First-principles data

LaBiO4 (I4_1/a, tetragonal); r2SCAN; me*: 0.48 mₑ
CaPb3Mo2O10 (Pmm2, orthorhombic); rev-vdW-DF2; me*: 3.77 mₑ
K2MgZrSe4 (P2/m, monoclinic); r2SCAN (remark: doubtful); me*: 0.56 mₑ
YBiO2Se (Cmcm); SG4; me*: 0.55 mₑ
YMn3Al2Ga2O12 (C2/m, monoclinic); r2SCAN+rVV10 (remark: not the ground state; doubtful); me*: 9.19 mₑ
Tl2SeI4 (I4/mmm, tetragonal); TASK; me*: 0.64 mₑ
Li2AgAsSe3S (Cm, monoclinic); HSE06 (remark: doubtful); me*: 0.53 mₑ
Ge2ZrF8 (C2/m, monoclinic), two-dimensional (2D) nanosheet, 2-layer-thick film; HISS (remark: doubtful); me*: 3.32 mₑ
Rb2CdF2Cl2 (I4/mmm); PBEsol; me*: 0.46 mₑ
CdHgTe2 (P2_1/c, monoclinic), two-dimensional (2D) nanosheet, 2-layer-thick film; GAM; me*: 0.14 mₑ
Ba4SiCl4 (C2/m); r2SCAN; me*: 0.58 mₑ
BeCdHgTe3 (Cm, monoclinic); HSE06; me*: 0.11 mₑ
Pb6S2Te3Se (C2, monoclinic); PBEsol (remark: doubtful: the gap is so narrow that the bands may be inverted); me*: 0.12 mₑ
Bi3InSb2Te9 (Cm), sheet, 1 layer; HSE06+D3(BJ) (remark: doubtful); me*: 0.65 mₑ
Cu4CaCdSi2Te8 (Amm2, orthorhombic); GAM; me*: 0.10 mₑ
HfSeH2 (R-3m, rhombohedral), two-dimensional (2D) nanosheet, 3-layer-thick film; PBEsol; me*: 0.61 mₑ
RhTeBr (P2_1/m, monoclinic), two-dimensional (2D) nanosheet, 2-layer-thick film; EV93; me*: 0.28 mₑ
Pb5SSe4 (I4/m); rSCAN; me*: 0.15 mₑ
InAl3Ga2PAs5 (Cm, monoclinic); r2SCAN; me*: 0.11 mₑ
WSSe (Pmma, orthorhombic), two-dimensional (2D) nanosheet, 1L; rev-vdW-DF2; me*: 0.35 mₑ
SnSe5 (C2/m, monoclinic); LDA (remark: doubtful: the gap is so narrow that the bands may be inverted); me*: 0.29 mₑ
BaCa2MgSi2O8 (P-3, trigonal); AM05; me*: 0.41 mₑ
KTaO3 (Amm2, orthorhombic); optB88-vdW; me*: 0.40 mₑ [lab value: KTaO3 (perovskite, Pm-3m): electron mass = 0.8 m_e (density-of-states, Seebeck coefficient)]
MgMn2Cl6 (C2/m, monoclinic); r2SCAN (remark: not the ground state); me*: 1.59 mₑ
AuGaGeSe4 (C2); PBEsol; me*: 0.08 mₑ
KRhTe2 (P-3m1); r2SCAN; me*: 0.28 mₑ
BaSr2CaS4 (Cmmm, orthorhombic); r2SCAN (remark: doubtful); me*: 0.44 mₑ
wolframite-type MgMoO4; PBEsol; me*: 1.78 mₑ
Na2Li4W3O12 (P-1, triclinic); r2SCAN (remark: doubtful); me*: 0.95 mₑ
K2NaNbO4 (I-4, tetragonal); PBEsol; me*: 0.64 mₑ
MgAg2GeSe4 (I-4, tetragonal); LDA (remark: doubtful: the gap is so narrow that the bands may be inverted); me*: 0.05 mₑ
CsK3Ac4Cl16 (R-3m); r2SCAN; me*: 1.10 mₑ